First-principles data

* gaseous GeMe3(StBu), name: (tert-butanethiolato)trimethylgermane: ωB97X-D3(BJ) r(Ge-C) (center to ligand) 1.951 Å, d(Ge–S) 2.222 Å, smallest angle subtended at germanium by two bonded carbon atoms 109 °, widest C–Ge–C angle 110 °, smallest angle between Ge–C and Ge–S bonds at the same Ge atom 102 °, maximum C-Ge-S angle 114 °
* gaseous GeMe(OH)2, name: dihydroxo(methyl)germanium: ωB97X-D3(BJ) d(Ge–C) 1.964 Å, shortest central atom–ligand distance d(Ge–O) 1.781 Å, longest Ge–O distance from the central atom to a ligand 1.798 Å, smallest angle between Ge–C and Ge–O bonds at the same Ge atom 104 °, maximum C-Ge-O angle 111 °, O-Ge-O bond angle 103 °
* gaseous GeMeBr3, name: tribromo(methyl)germane: ωB97X-D3(BJ) d(Ge–C) 1.926 Å, r(Ge-Br) (center to ligand) 2.279 Å, Br-Ge-Br bond angle 108 °, angle between the Ge–Br and Ge–C bonds 111 °
* gaseous GeMe2(OMe)2, name: dimethoxydimethylgermane: ωB97X-D3(BJ) r(Ge-C) (center to ligand) 1.933 Å, r(Ge-O) (center to ligand) 1.783 Å, C-Ge-C bond angle 117 °, smallest angle between Ge–C and Ge–O bonds at the same Ge atom 105 °, maximum C-Ge-O angle 112 °, O-Ge-O bond angle 107 °